r2SCAN meta-GGA gives a Sr-on-Na substitution in Cs2NaCoF6 (R-3m) (1-in-4 replacement) a unit-cell parameter a of 6.285 Å, a c-axis lattice parameter of 30.69 Å, a ⟨d⟩ from the doped site to its 6 NNs of 2.380 Å and a relative change in volume per atom of 3.184 %.
r2SCAN meta-GGA predicts that an In-on-Al substitution in GaAl2P2Sb (I-4m2) (1-in-10 replacement) has a unit-cell parameter a of 4.042 Å, a c-axis lattice parameter of 17.24 Å, a ⟨d⟩ from the doped site to its 4 NNs of 2.647 Å and a relative change in volume per atom of 1.347 %.